First-principles data

Q: What does r²SCAN+rVV10 give for Pb$_2$LaCl$_2$F$_5$ in C2/m?
A: The calculated direct band gap is 4.49 eV.